First-principles data

The (130) surface of CaNiO3 [Cmcm] (nonmagnetic calculation) was studied in r²SCAN, where its IP equals 4.54 eV.
The (101) surface of Tl2Au4S3 [Pmmn] was studied in r²SCAN, where its IP equals 5.15 eV.
Within r²SCAN, the (100) surface of Al2F7Ga [Pmc21] is found to have an IP of 4.27 eV.
The (101) surface of Li4Ni3O9Ti2 [C2/m] was studied in r²SCAN, where its IP equals 4.86 eV.
The (0001) surface of AsMo2Te4 [P-3m1] was studied in r²SCAN+rVV10, where its IP equals 4.71 eV.
The (112) surface of Be2SSe [P-4m2] was studied in r²SCAN, where its IP equals 6.44 eV.
Within r²SCAN, the (100) surface of CdAs2 (cadmium diarsenide) [Pna21] is found to have an IP of 4.76 eV.
Within r²SCAN, the (010) surface of BeNO2P [Cc] is found to have an IP of 7.32 eV.
The (10-14) surface of O3-NaO2Sc was studied in r²SCAN, where its IP equals 5.00 eV.
The (111) surface of AlCsSi16 [Fd-3m] was studied in r²SCAN, where its IP equals 3.87 eV.
The (10-10) surface of CCa2N2O3Si [P-62m] was studied in r²SCAN, where its IP equals 4.96 eV.
Within r²SCAN, the (100) surface of AcHO [Pnma] is found to have an IP of 5.04 eV.